DFT results

## 3-atom molybdenum cluster adsorbed on the α-cristobalite SiO2(101) surface bearing 2.4 trimethylsiloxy and 2.4 OH groups per nm², lowest form found, unreacted with the surface
PBEsol results
remark: the same calculation in r2SCAN+rVV10 missed its lab check; may include a change of the surface itself; an atom lies within the surface; rests on an intact structure that is metastable against reacting with the surface; the program warned about an electronic state
energy per atom relative to the bulk metal: 4.21 eV
binding energy per atom against free atoms (positive if bound): 2.91 eV

## Cu_2 cluster on Ge(100)-(2×1) with H on both dimer atoms, one apiece, lowest form found, unreacted with the surface
PBEsol results
remark: the same calculation in r2SCAN+rVV10 missed its lab check; rests on an intact structure that is metastable against reacting with the surface
energy per atom relative to the bulk metal: 1.55 eV
binding energy per atom against free atoms (positive if bound): 2.53 eV

## Ir_2 cluster on Si(100)-(2×1) with Cl on both dimer atoms, one apiece, lowest form found, including any reaction with the surface
r²SCAN+rVV10 results
remark: this method missed its lab check; may include a change of the surface itself; an atom lies within the surface; it reacts with the surface, and a lower structure may well be missing
energy per atom relative to the bulk metal: 1.30 eV
binding energy per atom against free atoms (positive if bound): 6.28 eV

## 3-atom Ti cluster on bare TiN(111), ending in Ti, lowest form found, unreacted with the surface
RPBE results
remark: the same calculation in r2SCAN+rVV10 missed its lab check; the slab's magnetism may be an artefact
energy per atom relative to the bulk metal: 0.35 eV
binding energy per atom against free atoms (positive if bound): 4.46 eV

## a 2-atom W cluster on bare α-MoO3(010), lowest form found, unreacted with the surface
r²SCAN+rVV10 results
remark: this method missed its lab check; a much lower form may have been missed
energy per atom relative to the bulk metal: 1.49 eV
binding energy per atom against free atoms (positive if bound): 6.86 eV

## Au2 cluster on freestanding monolayer MoS2 with one in 16 top S atoms missing, lowest form found, unreacted with the surface
PBEsol results
remark: the same calculation in r2SCAN+rVV10 missed its lab check
energy per atom relative to the bulk metal: 0.89 eV
binding energy per atom against free atoms (positive if bound): 2.85 eV

## Co_5 on ML 1T-PtSe2, lowest form found, unreacted with the surface
r²SCAN+rVV10 results
remark: this method missed its lab check; rests on an intact structure that is metastable against reacting with the surface; the flat form isn't level; the reference is hcp Co, though this method puts fcc lower
energy per atom relative to the bulk metal: 1.99 eV

## Fe_2 on clean monoclinic HfO2(-111), lowest form found, unreacted with the surface
PBEsol results
remark: the same calculation in r2SCAN+rVV10 missed its lab check
energy per atom relative to the bulk metal: 2.64 eV
binding energy per atom against free atoms (positive if bound): 3.02 eV

## Mo_6 supported on β-Si3N4 (10-10) with 4.5 NH2 per nm² and 4.5 NH per nm², lowest form found, unreacted with the surface
PBEsol results
remark: the same calculation in r2SCAN+rVV10 missed its lab check; may include a change of the surface itself; a lower flat form between the capping groups may have been missed; a cluster changed between flat and heaped in this method
energy per atom relative to the bulk metal: 2.57 eV
binding energy per atom against free atoms (positive if bound): 4.55 eV

## W_6/ML-MoSe2 (ML = monolayer), lowest form found, unreacted with the surface
PBEsol results
remark: the same calculation in r2SCAN+rVV10 missed its lab check
energy per atom relative to the bulk metal: 3.25 eV
binding energy per atom against free atoms (positive if bound): 5.90 eV

## 2-atom Ru cluster on the Pt(111) surface, lowest form found, unreacted with the surface
r²SCAN+rVV10 results
remark: this method missed its lab check; the program warned about an electronic state; its magnetic state differs between methods
energy per atom relative to the bulk metal: 1.74 eV
binding energy per atom against free atoms (positive if bound): 4.93 eV

## supported Ru_3 cluster on a (2×1)-reconstructed Si0.5Ge0.5(100) slab with fully H-capped dimers (one H on each of the two atoms), lowest form found, including any reaction with the surface
r²SCAN+rVV10 results
remark: this method missed its lab check; may include a change of the surface itself; an atom lies within the surface; it reacts with the surface, and a lower structure may well be missing
energy per atom relative to the bulk metal: 1.57 eV
binding energy per atom against free atoms (positive if bound): 5.10 eV

## 2-atom Co cluster on the Cu(100) surface, lowest form found, unreacted with the surface
r²SCAN+rVV10 results
remark: this method missed its lab check; the reference is hcp Co, though this method puts fcc lower
energy per atom relative to the bulk metal: 1.27 eV

## 4-atom Co cluster on the Ru(0001) surface, lowest form found, unreacted with the surface
r²SCAN+rVV10 results
remark: this method missed its lab check; the program warned about an electronic state; the reference is hcp Co, though this method puts fcc lower
energy per atom relative to the bulk metal: 0.55 eV

## 5-atom Pd cluster on the W(110) surface, lowest form found, unreacted with the surface
RPBE results
remark: the same calculation in r2SCAN+rVV10 missed its lab check; this method wrongly makes the bulk metal magnetic
energy per atom relative to the bulk metal: -0.92 eV

## Pt_3/c-TaN(100) (clean surface, distorted cubic substrate), lowest form found, unreacted with the surface
r²SCAN+rVV10 results
remark: this method missed its lab check; the slab's magnetism may be an artefact; a soft, vacancy-free slab, unlike the real crystal
energy per atom relative to the bulk metal: 0.53 eV
binding energy per atom against free atoms (positive if bound): 5.58 eV

## a 3-atom Ir cluster on bare InP(110), lowest form found, including any reaction with the surface
r²SCAN+rVV10 results
remark: this method missed its lab check; may include a change of the surface itself; an atom lies within the surface; it reacts with the surface, and a lower structure may well be missing
energy per atom relative to the bulk metal: 0.88 eV
binding energy per atom against free atoms (positive if bound): 6.70 eV

## clean IrO2(110) surface with an adsorbed Ru_3 cluster, lowest form found, unreacted with the surface
RPBE results
remark: the same calculation in r2SCAN+rVV10 missed its lab check; the thin slab distorts
energy per atom relative to the bulk metal: 1.72 eV
binding energy per atom against free atoms (positive if bound): 4.26 eV

## 3-atom Mo cluster on the Ti(0001) surface, lowest form found, unreacted with the surface
PBEsol results
remark: the same calculation in r2SCAN+rVV10 missed its lab check; rests on an intact structure that is metastable against reacting with the surface; the program warned about an electronic state; the slab's magnetism may be an artefact
energy per atom relative to the bulk metal: 1.06 eV
binding energy per atom against free atoms (positive if bound): 6.06 eV